Computed values

compound  case  theory  remark  quadrupole coupling C_Q of ¹⁷O [MHz]  field-gradient asymmetry η
low-density a-InGaZnO4 (ρ = 4.75 g/cm³)  O atom (bonded to 2 In and 1 Zn; 3.50 Å from the defect) at an O vacancy holding two H (charge +2; as one H on metal and a hydroxyl; the missing O was bonded to 1 In and 3 Zn; nearest metals Zn at 1.9 Å, In at 1.9 Å, Zn at 2.0 Å, Zn at 3.1 Å and Zn at 3.2 Å)  r2SCAN  such values missed their lab check; a learned potential made the glass  -4.61  0.69